{"formula": "amorphous Ga-Zn oxide (Ga:Zn = 1:1)", "case": "O atom (bonded to 1 Ga and 2 Zn; 2.81 Å from the defect) at interstitial H (charge -1; as a hydroxyl; nearest metals Zn at 2.4 Å, Zn at 2.4 Å, Zn at 2.5 Å, Zn at 2.6 Å and Ga at 2.7 Å)", "xc": "HSE06 on r2SCAN geometries", "remark": "such values missed their lab check; a learned potential made the glass; metals trap two of the electrons; includes a lasting rearrangement of the glass", "C_Q(¹⁷O) [MHz]": 5.12}
{"formula": "amorphous In-Ga-Zn oxide (In:Ga:Zn = 2:1:2)", "case": "O atom (bonded to 2 In, 1 Ga and 1 Zn; 3.18 Å from the defect) at interstitial H (charge -1; as a hydroxyl; nearest metals In at 2.6 Å, Zn at 2.6 Å, Zn at 2.6 Å, In at 2.7 Å and In at 2.8 Å)", "xc": "r2SCAN", "remark": "such values missed their lab check; a learned potential made the glass; it may ionize in a larger cell; metals trap two of the electrons, and in HSE06 such forms are almost never as stable as charge +1", "C_Q(¹⁷O) [MHz]": -3.71, "η (EFG)": 0.60}
{"formula": "InGaZnO4 quenched into the amorphous state at 3 K ps⁻¹", "case": "O atom (bonded to 3 In at 2.08 to 2.13 Å), sample 6, generated by quenching, no defect introduced", "xc": "HSE06 on r2SCAN geometries", "remark": "such values missed their lab check; a learned potential made the glass", "C_Q(¹⁷O) [MHz]": 4.86}
{"formula": "amorphous oxide of Ga and Zn in the atomic ratio 2:1", "case": "O atom (bonded to 1 Ga and 2 Zn; 2.17 Å from the defect) at an O vacancy holding one H (charge +1; as H on metal; the missing O was bonded to 2 Ga and 1 Zn; nearest metals Ga at 2.1 Å, Zn at 2.4 Å, Ga at 2.5 Å, Ga at 2.6 Å and Zn at 3.2 Å)", "xc": "LAK on r2SCAN geometries", "remark": "such values missed their lab check; a learned potential made the glass", "C_Q(¹⁷O) [MHz]": 5.82}
{"formula": "amorphous oxide of In and Ga in the atomic ratio 1:5", "case": "O atom (bonded to 1 In and 2 Ga at 1.85 to 2.08 Å), sample 6, generated by quenching, no defect introduced", "xc": "r2SCAN", "remark": "such values missed their lab check; a learned potential made the glass", "C_Q(¹⁷O) [MHz]": 5.46, "η (EFG)": 0.06}
{"formula": "amorphous oxide of In and Zn in the atomic ratio 1:2", "case": "O atom (bonded to 2 In and 2 Zn; 3.02 Å from the defect) at an O vacancy holding one H (charge +1; as H on metal; the missing O was bonded to 2 In and 2 Zn; nearest metals Zn at 2.0 Å, In at 2.1 Å, Zn at 2.1 Å, In at 2.5 Å and Zn at 2.9 Å)", "xc": "LAK on r2SCAN geometries", "remark": "such values missed their lab check; a learned potential made the glass; the sign means little, as η is near 1", "C_Q(¹⁷O) [MHz]": -2.63}
{"formula": "amorphous In-Ga oxide (In:Ga = 2:1)", "case": "O atom (bonded to 4 In; 3.90 Å from the defect) at interstitial H (charge +1; as a hydroxyl; nearest metals In at 2.3 Å, In at 2.5 Å, In at 2.8 Å, In at 2.8 Å and In at 2.8 Å)", "xc": "LAK on r2SCAN geometries", "remark": "such values missed their lab check; a learned potential made the glass", "C_Q(¹⁷O) [MHz]": -3.28}
{"formula": "amorphous oxide of Ga and Zn in the atomic ratio 1:2", "case": "O atom (bonded to 1 Ga and 3 Zn; 2.99 Å from the defect) at an O vacancy holding one H (charge +1; as H on metal; the missing O was bonded to 1 Ga and 3 Zn; nearest metals Ga at 1.7 Å, Zn at 2.2 Å, Zn at 2.3 Å, Zn at 2.6 Å and Zn at 3.4 Å)", "xc": "r2SCAN", "remark": "such values missed their lab check; a learned potential made the glass", "C_Q(¹⁷O) [MHz]": -3.86, "η (EFG)": 0.50}
{"formula": "In-Ga-Zn oxide (amorphous, 10:1:1 metal atomic ratio)", "case": "O atom (bonded to 3 In and 1 Zn; 3.90 Å from the defect) at an O vacancy holding two H (charge +2; as one H on metal and a hydroxyl; the missing O was bonded to 2 Ga and 1 Zn; nearest metals Ga at 1.8 Å, Zn at 1.9 Å, Ga at 2.8 Å, Ga at 3.2 Å and In at 3.5 Å)", "xc": "HSE06 on r2SCAN geometries", "remark": "such values missed their lab check; a learned potential made the glass", "C_Q(¹⁷O) [MHz]": 4.19}
{"formula": "In-Ga-Zn oxide (amorphous, 2:3:1 metal atomic ratio)", "case": "O atom (bonded to 1 In and 2 Ga; 3.98 Å from the defect) at an O vacancy (charge 0; the missing O was bonded to 2 In and 2 Ga; nearest metals Ga at 1.6 Å, In at 2.0 Å, In at 2.2 Å, Ga at 2.2 Å and Zn at 3.5 Å)", "xc": "HSE06 on r2SCAN geometries", "remark": "such values missed their lab check; a learned potential made the glass", "C_Q(¹⁷O) [MHz]": 4.89}
{"formula": "amorphous oxide of In and Zn in the atomic ratio 2:1", "case": "O atom (bonded to 3 In and 1 Zn; 3.20 Å from the defect) at an O vacancy with one H 3.1 Å away (charge -1; as H on metal; the missing O was bonded to 3 In; the metals nearest to the vacant site are In at 1.5 Å, In at 2.1 Å, In at 2.4 Å, Zn at 2.4 Å and In at 3.6 Å)", "xc": "r2SCAN", "remark": "such values missed their lab check; a learned potential made the glass; it may ionize in a larger cell; metals trap two of the electrons, and in HSE06 such forms are almost never as stable as charge +1; includes a lasting rearrangement of the glass", "C_Q(¹⁷O) [MHz]": -3.40, "η (EFG)": 0.40}
{"formula": "In-Ga-Zn oxide (amorphous, 2:1:3 metal atomic ratio)", "case": "O atom (bonded to 4 Zn; 3.16 Å from the defect) at an O vacancy (charge 0; the missing O was bonded to 1 In and 3 Zn; nearest metals In at 1.4 Å, Zn at 1.9 Å, Zn at 2.0 Å, Zn at 2.2 Å and Zn at 3.2 Å)", "xc": "LAK on r2SCAN geometries", "remark": "such values missed their lab check; a learned potential made the glass", "C_Q(¹⁷O) [MHz]": 2.13}
{"formula": "amorphous oxide of In and Ga in the atomic ratio 3:1", "case": "O atom (bonded to 2 In and 2 Ga at 1.97 to 2.33 Å), sample 6, generated by quenching, no defect introduced", "xc": "HSE06 on r2SCAN geometries", "remark": "such values missed their lab check; a learned potential made the glass", "C_Q(¹⁷O) [MHz]": 1.12}
{"formula": "In-Ga-Zn oxide (amorphous, 1:1:2 metal atomic ratio)", "case": "O atom (bonded to 4 Zn at 1.93 to 2.06 Å), sample 8, generated by quenching, no defect introduced", "xc": "HSE06 on r2SCAN geometries", "remark": "such values missed their lab check; a learned potential made the glass", "C_Q(¹⁷O) [MHz]": -2.70}
{"formula": "In-Ga-Zn oxide (amorphous, 3:2:1 metal atomic ratio)", "case": "O atom (bonded to 1 In, 1 Ga and 2 Zn at 1.84 to 2.29 Å), sample 5, generated by quenching, no defect introduced", "xc": "r2SCAN", "remark": "such values missed their lab check; a learned potential made the glass", "C_Q(¹⁷O) [MHz]": 2.50, "η (EFG)": 0.50}
{"formula": "amorphous oxide of In and Zn in the atomic ratio 1:1", "case": "O atom (bonded to 2 In and 1 Zn; to 2 In and 2 Zn without the defect; 2.83 Å from the defect) at an O vacancy holding one H (charge +1; as H on metal; the missing O was bonded to 3 In and 1 Zn; nearest metals Zn at 1.8 Å, In at 2.2 Å, In at 2.3 Å, In at 2.8 Å and In at 2.9 Å)", "xc": "r2SCAN", "remark": "such values missed their lab check; a learned potential made the glass", "C_Q(¹⁷O) [MHz]": -4.78, "η (EFG)": 0.86}
{"formula": "a-Ga2O3", "case": "O atom (bonded to 4 Ga at 1.92 to 2.09 Å), sample 5, generated by quenching, no defect introduced", "xc": "HSE06 on r2SCAN geometries", "remark": "such values missed their lab check; a learned potential made the glass", "C_Q(¹⁷O) [MHz]": -1.37}
{"formula": "amorphous oxide of In and Ga in the atomic ratio 1:2", "case": "O atom (bonded to 1 In and 2 Ga at 1.83 to 2.29 Å), sample 7, generated by quenching, no defect introduced", "xc": "HSE06 on r2SCAN geometries", "remark": "such values missed their lab check; a learned potential made the glass", "C_Q(¹⁷O) [MHz]": 6.46}
{"formula": "amorphous oxide of In and Ga in the atomic ratio 1:1", "case": "O atom (bonded to 2 In and 1 Ga; to 1 In and 2 Ga without the defect; 2.55 Å from the defect) at an O vacancy holding one H (charge +1; as H on metal; the missing O was bonded to 3 In and 1 Ga; nearest metals In at 2.5 Å, In at 2.5 Å, In at 2.7 Å, Ga at 2.7 Å and In at 3.0 Å)", "xc": "r2SCAN", "remark": "such values missed their lab check; a learned potential made the glass; includes a lasting rearrangement of the glass", "C_Q(¹⁷O) [MHz]": 3.73, "η (EFG)": 0.36}
{"formula": "amorphous In-Ga-Zn oxide (In:Ga:Zn = 1:2:1)", "case": "O atom (bonded to 2 In and 1 Ga; 3.12 Å from the defect) at an O vacancy holding one H (charge -1; as H on metal; the missing O was bonded to 2 In and 1 Ga; nearest metals Zn at 1.6 Å, Ga at 1.7 Å, In at 2.3 Å, In at 2.5 Å and In at 3.7 Å)", "xc": "LAK on r2SCAN geometries", "remark": "such values missed their lab check; a learned potential made the glass; metals trap two of the electrons, and in HSE06 such forms are almost never as stable as charge +1", "C_Q(¹⁷O) [MHz]": 4.83}
{"formula": "a-In2O3", "case": "O atom (bonded to 4 In at 2.05 to 2.36 Å), sample 5, generated by quenching, no defect introduced", "xc": "r2SCAN", "remark": "such values missed their lab check; a learned potential made the glass", "C_Q(¹⁷O) [MHz]": 2.62, "η (EFG)": 0.22}
{"formula": "amorphous In-Ga-Zn oxide (In:Ga:Zn = 1:4:1)", "case": "O atom (bonded to 1 In and 2 Ga; 3.48 Å from the defect) at an O vacancy (charge 0; the missing O was bonded to 1 In, 1 Ga and 2 Zn; nearest metals Zn at 1.7 Å, In at 1.7 Å, Zn at 1.8 Å, Ga at 2.4 Å and Ga at 3.6 Å)", "xc": "LAK on r2SCAN geometries", "remark": "such values missed their lab check; a learned potential made the glass", "C_Q(¹⁷O) [MHz]": 5.01}
{"formula": "amorphous In-Ga-Zn oxide (In:Ga:Zn = 5:1:3)", "case": "O atom (bonded to 2 In and 2 Zn at 1.99 to 2.27 Å) (the higher in coupling of 2 such), defect-free, quenched sample 5", "xc": "r2SCAN", "remark": "such values missed their lab check; a learned potential made the glass", "C_Q(¹⁷O) [MHz]": 1.81, "η (EFG)": 0.80}
{"formula": "amorphous oxide of Ga and Zn in the atomic ratio 5:1", "case": "O atom (bonded to 3 Ga; 3.70 Å from the defect) at an O vacancy (charge 0; the missing O was bonded to 3 Ga; nearest metals Ga at 1.2 Å, Ga at 1.7 Å, Ga at 2.6 Å, Ga at 3.1 Å and Ga at 3.1 Å)", "xc": "LAK on r2SCAN geometries", "remark": "such values missed their lab check; a learned potential made the glass; includes a lasting rearrangement of the glass", "C_Q(¹⁷O) [MHz]": 4.16}